Mg$_3$SeTe$_2$ (space group Cmc2$_1$)
functional: HSE06 hybrid DFT
calculated energy band gap: 3.37 eV